Computed values

With r2SCAN meta-GGA, we obtain for Mg3CuTi4N8 (space group P1) (in the Mg3CdTi4N8 lattice) an electronic density of states near the Fermi level (within about 0.4 eV) of 0.307 states/eV per atom.

Calculations on Al3In4N4P3 (space group Imm2) with rev-vdW-DF2 yield a formation enthalpy of -0.29 eV/atom.

Calculations on LiNbRuPb (space group F-43m) with GAM yield an elastic stiffness constant C44 of 73.36 GPa, a Poisson's ratio (Voigt–Reuss–Hill average) of 0.292, a longitudinal wave speed c_L in a polycrystal of 4.551 km s⁻¹, a v_t (polycrystal) of 2.467 km s⁻¹ and a Θ_D (elastic) of 320.6 K.

With HSE06 hybrid DFT, we obtain for ScIn5B2N8 (space group P3m1) an atomic volume of 13.1 Å^3/atom.